Computed values

Formula & Space group & System & Theory & Remark & Result \\
\hline
gaseous HfH(iPr)3 & - & name: hydridotriisopropylhafnium & binary-encounter-Bethe (BEB) theory on Hartree-Fock orbitals with an ωB97M-V threshold & not checked against measurements; Hartree-Fock's electronic state may differ from DFT's & 10 eV total electron ionisation (EI) cross-section 0.712 Å²; 12 eV total electron ionisation (EI) cross-section 1.94 Å²; 15 eV total electron ionisation (EI) cross-section 4.65 Å²; 20 eV total electron ionisation (EI) cross-section 11.3 Å²; 30 eV total electron ionisation (EI) cross-section 20.9 Å²; 50 eV total electron ionisation (EI) cross-section 28.5 Å² \\
gaseous Si2H3 & - & name: disilenyl radical & ωB97X-D3(BJ) & - & d(Si–Si) 2.260 Å; shortest silicon–hydrogen bond length 1.486 Å; largest bond distance r(Si–H) 1.521 Å \\
amorphous In-Ga-Zn-O (In:Ga:Zn = 5:1:3) & - & In atom (bonded to 6 O at 2.12 to 2.38 Å), defect-free, quenched sample 3 & r2SCAN & such values missed their lab check, which had only other elements; a learned potential made the glass & C_Q(¹¹⁵In) -173 MHz; quadrupolar asymmetry parameter η$_{Q}$ 0.52 \\
gas-phase dissociative ionization e⁻ + iBu → C3H6 + CH3⁺ + 2 e⁻ & - & parent molecule: isobutyl radical & PBE0-D3(BJ)//ωB97X-D3(BJ) & not checked against measurements & thermodynamic threshold energy at 0 K 11.04 eV \\
nitrogen vacancy (V_N) in the vicinity of the Si$_{3}$N$_{4}$/Si(001) interface & - & 0.5 Å into the Si from interface 2, at a site bonded to 3 Si & HISS & one site in one model; shallow levels aren't counted & equilibrium charge state at E$_{F}$ = E$_{VBM}$ of Si 1 e; stable charge state with the Fermi level at the conduction band minimum of Si -1 e \\
amorphous In-Ga-Zn-O (In:Ga:Zn = 1:4:1) & - & Ga atom (with a share of the trapped electrons; neighbours O at 1.86, 1.89 and 1.97 Å; nearest metal In at 2.77 Å; 1.41 Å from the defect) at an O vacancy holding one H (charge -1; as H on metal; the missing O was bonded to 1 In and 2 Ga; nearest metals Ga at 1.4 Å, In at 1.9 Å, Ga at 2.1 Å, In at 3.4 Å and Ga at 3.5 Å) & LAK on r2SCAN geometries & such values missed their lab check; a learned potential made the glass; metals trap two of the electrons, and in HSE06 such forms are almost never as stable as charge +1 & ⁷¹Ga quadrupole coupling C_Q (eQV_zz/h) -19.2 MHz; quadrupolar asymmetry parameter η$_{Q}$ 0.74 \\
hydrogenated amorphous silicon, with 10% H (modelled as H12Si108) & - & reaction Si-Si + HF → Si-F + H-Si of one molecule with one Si-Si bond, at one 2.49 Å bond picked for a low transition state, with the attacked Si bonded to 4 Si, and the leaving Si to 4 Si at angles of 82°, 111° and 132° to the bond & transition-state theory on r2SCAN+rVV10 & not checked against measurements; a learned potential made the glass; other bonds change too; the highest of 2 saddles; no tunnelling or back reaction & log10 of the pre-exponential factor in s⁻¹ at 25 °C, including the zero-point contribution 14.5; log10 of the rate constant in s⁻¹ from the pre-reaction complex at 400 °C 7.2; log10 of the pre-exponential factor in s⁻¹ at 400 °C, including the zero-point contribution 13.2; log10 of the rate constant in s⁻¹ from the pre-reaction complex at 900 °C 9.4; log10 of the pre-exponential factor in s⁻¹ at 900 °C, including the zero-point contribution 12.8 \\
FCC Cu (111)/B20 PtAl (001) heterostructure & - & listed from the bottom up, matched at 17:4 surface cells, strained by up to 1.9%, each crystal's close-packed rows turned from the last one's by 6° & r2SCAN & this method missed its lab check; an idealized interface & W$_{ad}$ of the Cu/PtAl interface with Cu below 2.32 J m⁻² \\
Ag–Bi pair (neutral atoms, isolated) & - & lowest electronic state found, spin-unrestricted & scalar-relativistic r2SCAN & - & N↑ − N↓ at 0.4 Å separation 0.00; N↑ − N↓ at 0.45 Å separation 0.00; N↑ − N↓ at 0.5 Å separation 0.00; N↑ − N↓ at 0.6 Å separation 2; N↑ − N↓ at 0.7 Å separation 0.00; N↑ − N↓ at 0.8 Å separation 0.00 \\
the gas-phase ion-pair formation e⁻ + MnI(CO) → Mn(CO)⁺ + I⁻ + e⁻ & - & - & PBE0-D3(BJ)//ωB97X-D3(BJ) & not checked against measurements & thermodynamic threshold energy at 0 K 6.90 eV \\
SiC & F-43m & S on Si's site at the coherent twin boundary on (111), a rotation twin, charge 0 & HSE06 on r2SCAN geometries & not checked against measurements; a lower structure may be missing & ΔE$_{seg}$ (site adjacent to the fault plane, nearest position, negative = segregation favored) 0.069 eV; E$_{seg}$ at the most stable site near the fault, negative for binding 0.002 eV \\
Si_C defect near the polar-face SiO$_{2}$/4H-SiC interface & - & 3.0 Å into the 4H-SiC from interface 2, the C face, (000-1), of 4H-SiC against SiO2, at a site bonded to 4 Si & HSE06 & one site in one model & spin-only total magnetic moment of the supercell, charge state -1 1 μB; shortest bond length of the Si atom, to Si, charge state -1 2.172 Å; q$_{IAO}$(Si), charge state -1 -0.21 e; Hirshfeld spin population of the most spin-polarized atom, C, charge state -1 0.46 μB \\
SiF$_{2}$CH$_{3}$(ads) → SiFCH$_{3}$(ads) + F(ads) on Si-terminated TaSi$_{2}$(10$\bar{1}$2) & - & - & RPBE//rev-vdW-DF2 & not checked against measurements & reaction energy with each species adsorbed separately 0.25 eV \\
aqueous cleavage of the B-O bond of [B(OH)2F-OSiH3]⁻ (a cluster model of borosilicate glass) by water & - & 3 further explicit waters, in pure water, dissociative path & ωB97M-V/SMD//B3LYP-D4 & this method missed its lab check; the change with temperature is unreliable & Gibbs free energy barrier at 80 °C (largest rise from the reactants or any preceding minimum) 73.0 kJ mol⁻¹; log10 of the reaction rate per bond in 1/s from the Eyring equation for pure water at 80 °C 2.1; Gibbs free energy barrier at 160 °C (largest rise from the reactants or any preceding minimum) 85.6 kJ mol⁻¹; log10 of the reaction rate per bond in 1/s from the Eyring equation for pure water at 160 °C 2.6 \\
a 4-layer stack of H-MoTe2 in AbA BcB AbA BcB stacking & - & sites lettered from the bottom, anions in capitals, doped by two symmetric gates, carriers at 300 K, atoms held fixed, steps are vacuum above minus below, each extrapolated to the plane midway between the outermost atoms & rev-vdW-DF2 & the same calculation in r2SCAN+rVV10 missed its lab check & Δφ (3×10¹³ holes/cm²) -22.8 mV; Δφ (1×10¹³ holes/cm²) -47.2 mV; Δφ (0.3×10¹³ holes/cm²) -57.0 mV; electrostatic potential jump in the absence of free carriers -58.2 mV; potential step ΔV at 0.3×10¹³ cm⁻² electron doping -58.5 mV; potential step ΔV at 1×10¹³ cm⁻² electron doping -55.6 mV \\
α-cristobalite SiO2(101) with 4.9 single silanols per nm² & - & Cl atom (in Cl4W; bonded to W; Cl-W 2.29 Å; one of 2 alike) of the adsorbed product of the step O-H* + WCl5 → O-WCl4* + HCl, coverage 0.61 per nm² & HSE06 ΔSCF on r2SCAN+rVV10 geometries & its lab check passed, but had no case like this; the product may have lower forms & Cl 2p3/2 BE (vs. E$_{vac}$ of the adsorbate-free surface, one-point calibration to experiment) 204.94 eV \\